DFT results

| Crystal | Space group | System | Theory | Remark | Result | measured |
|---|---|---|---|---|---|---|
| WRuCu | I4mm | +1% biaxial strain in the (110) plane | vdW-DF-C09 | - | density of states within about 0.2 eV of the Fermi energy 0.938 states/eV per atom; average Fermi velocity 2.154 10⁵ m/s | - |
| Zr3Co2Cu3 | P-62m | -0.75% uniaxial strain along [0001] | DFT-r2SCAN | - | density of states within about 0.2 eV of the Fermi energy 0.826 states/eV per atom; strain energy 0.133 meV/atom; uniaxial stress σ (positive in tension) -0.728 GPa | - |
| Ru2LuGeSi | I4mm, No. 107 | - | DFT-PBEsol | - | density of states within about 0.2 eV of the Fermi energy 0.540 states/eV per atom | - |
| NiCo2Mo3 | P-6m2, No. 187 | - | DFT-HSE06 | - | density of states within about 0.2 eV of the Fermi energy 0.579 states/eV per atom; spin polarization P close to the Fermi level 12.40 %; maximum local spin moment 1.943 Bohr magnetons | - |
| MoPbF6 | R-3m, No. 166 | - | DFT-PBEsol | - | density of states within about 0.2 eV of the Fermi energy 0.896 states/eV per atom; spin polarization P close to the Fermi level 100 %; maximum local spin moment 1.046 Bohr magnetons | - |
| Hg2CuTi-type CoMn2Ge | - | - | PBEsol+SOC | doubtful | density of states within about 0.2 eV of the Fermi energy 0.834 states/eV per atom; maximum local spin moment 2.648 Bohr magnetons; largest orbital moment magnitude on any atom 0.027 Bohr magnetons | - |
| L12 GaFe3 | Pm-3m, No. 221 | - | HISS | doubtful: the cells may be in different spin or electronic states, so their differences needn't come from the stated change | density of states within about 0.2 eV of the Fermi energy 0.331 states/eV per atom; spin polarization P close to the Fermi level -32.67 %; maximum local spin moment 2.879 Bohr magnetons | GaFe3 (Fm-3m): ordered moment = 2.18 μB (for Fe, 298 K, site D) |
| ordered Sn0.5Si3.5C | Cm, No. 8 | - | GFN1-xTB (tight binding) | - | density of states within about 0.2 eV of the Fermi energy 0.048 states/eV per atom | - |
| Bi2Cr2Ra | I4/mmm, No. 139 | 1 GPa | DFT-PBEsol | - | density of states within about 0.2 eV of the Fermi energy 0.605 states/eV per atom; maximum local spin moment 3.431 Bohr magnetons | - |
| Zr2TiCu3 | P4/mmm | - | DFT-HSE06 | - | density of states within about 0.2 eV of the Fermi energy 0.412 states/eV per atom; spin polarization P close to the Fermi level -9.33 %; maximum local spin moment 1.013 Bohr magnetons | - |
| InTi4C2O | P-6m2, No. 187 | - | OFR2 | - | density of states within about 0.2 eV of the Fermi energy 0.375 states/eV per atom | - |
| Cu2SrGeSb2 | P-3m1, No. 164 | biaxial ε∥ = +1%, (0001) plane | TM | - | density of states within about 0.2 eV of the Fermi energy 0.136 states/eV per atom | - |
| NiPtFe3Ti | Amm2, No. 38 | - | LAK | doubtful | density of states within about 0.2 eV of the Fermi energy 0.602 states/eV per atom; spin polarization P close to the Fermi level -57.80 %; maximum local spin moment 2.868 Bohr magnetons | - |
| RhNiZnGa | F-43m | +3.6% biaxial strain in the (110) plane | DFT-PBEsol | - | density of states within about 0.2 eV of the Fermi energy 0.448 states/eV per atom; average Fermi velocity 4.988 10⁵ m/s; strain energy 23.22 meV/atom; average in-plane normal stress (+ tensile, − compressive) 7.813 GPa | - |
| Cu3NiCa4 | Pmm2, No. 25 | - | DFT-PBEsol | - | density of states within about 0.2 eV of the Fermi energy 0.459 states/eV per atom | - |
| In2Co | Fm-3m, No. 225 | lattice fixed to that of PdIn2 | SCAN | - | density of states within about 0.2 eV of the Fermi energy 0.388 states/eV per atom; average Fermi velocity 9.564 10⁵ m/s; spin polarization P close to the Fermi level -12.66 %; maximum local spin moment 1.912 Bohr magnetons | - |
| PtTa | Pm-3m, No. 221 | - | WC | - | density of states within about 0.2 eV of the Fermi energy 1.369 states/eV per atom; average Fermi velocity 4.476 10⁵ m/s | - |
| W5Se2 | I4/mmm | - | optB88-vdW | - | density of states within about 0.2 eV of the Fermi energy 0.546 states/eV per atom | - |
| NiIrMo | P2_1/m, No. 11 | biaxial ε∥ = -1.5%, (001) plane | DFT-PBEsol | - | density of states within about 0.2 eV of the Fermi energy 0.735 states/eV per atom; strain energy 8.190 meV/atom; average in-plane normal stress (+ tensile, − compressive) -6.643 GPa | - |
| WSi8 | I4/mmm, No. 139 | - | r2SCAN+SOC | - | density of states within about 0.2 eV of the Fermi energy 0.323 states/eV per atom | - |
| titanium(IV) selenide (TiSe2) | R-3m, No. 166 | biaxial ε∥ = +1.6%, (0001) plane | DFT (LDA) | doubtful: the average over energy may be far from the value at the Fermi level itself, and can even change the other way | density of states within about 0.2 eV of the Fermi energy 0.310 states/eV per atom | - |
| CoNiMo2 | P4/mmm, No. 123 | - | v2-sregTM | doubtful | density of states within about 0.2 eV of the Fermi energy 0.902 states/eV per atom; average Fermi velocity 3.169 10⁵ m/s | - |
| Ni4PdCo2Pt | Pmmm, No. 47 | - | PBEsol+SOC | - | density of states within about 0.2 eV of the Fermi energy 1.442 states/eV per atom; maximum local spin moment 1.771 Bohr magnetons; largest orbital moment magnitude on any atom 0.105 Bohr magnetons | - |
| vanadium disilicide (VSi2) | I4/mmm, No. 139 | - | DFT-HSE06 | - | density of states within about 0.2 eV of the Fermi energy 0.294 states/eV per atom; average Fermi velocity 6.984 10⁵ m/s | - |
| RuCaC | P4/nmm, No. 129 | - | DFT-r2SCAN | - | density of states within about 0.2 eV of the Fermi energy 0.421 states/eV per atom | - |
| IrErSi3 | I4mm, No. 107 | +1.6% [001] uniaxial strain | MGGAC | - | density of states within about 0.2 eV of the Fermi energy 1.088 states/eV per atom; spin polarization P close to the Fermi level -80.22 %; maximum local spin moment 2.626 Bohr magnetons | - |
| fcc molybdenum | - | - | DFT-HSE06 | - | density of states within about 0.2 eV of the Fermi energy 0.975 states/eV per atom; average Fermi velocity 6.716 10⁵ m/s | - |
| Rh3Te2 | R32, No. 155 | - | DFT-HSE06 | - | density of states within about 0.2 eV of the Fermi energy 0.438 states/eV per atom | - |
| InNb3N | Cmcm, No. 63 | - | DFT-PBEsol | - | density of states within about 0.2 eV of the Fermi energy 0.683 states/eV per atom; Voigt–Reuss–Hill shear modulus 60.07 GPa; polycrystalline Young's modulus (Hill) 162.1 GPa; νH 0.349; vL (polycrystal) 5.478 km/s; transverse acoustic velocity vT in polycrystalline form 2.639 km/s | - |
| CoPtNi3Al3 | Amm2 | +1.5% biaxial strain in the (010) plane | DFT-r2SCAN | - | density of states within about 0.2 eV of the Fermi energy 0.596 states/eV per atom; strain energy 5.963 meV/atom; average in-plane normal stress (+ tensile, − compressive) 5.172 GPa | - |
| RuScCa2O6 | C2/m, No. 12 | - | vdW-DF-C09 | - | density of states within about 0.2 eV of the Fermi energy 0.301 states/eV per atom; spin polarization P close to the Fermi level 37.05 %; maximum local spin moment 1.588 Bohr magnetons | - |
| PdCrS4 | P2/m | - | DFT-HSE06 | - | density of states within about 0.2 eV of the Fermi energy 0.275 states/eV per atom; spin polarization P close to the Fermi level 32.76 %; maximum local spin moment 2.936 Bohr magnetons | - |